Q: What does PBE+D4 give for a 2D sheet of CuAlAsI (R3m) (1 layer) (remark: doubtful)?
A: The work function is 4.15 eV.